DFT results

Q: What does PBEsol+D3(BJ) give for Cs2I3BrF2 (space group I4mm) (remark: doubtful: it includes the strain energy of another functional's geometry)?
A: The mixing enthalpy with respect to P4/mmm CsI2F and P4/mmm CsBr2F is -13.03 meV/atom.

Q: What does r2SCAN meta-GGA give for CsIBrF (space group I4/mmm)?
A: The mixing enthalpy with respect to P4/mmm CsI2F and P4/mmm CsBr2F is -13.66 meV/atom.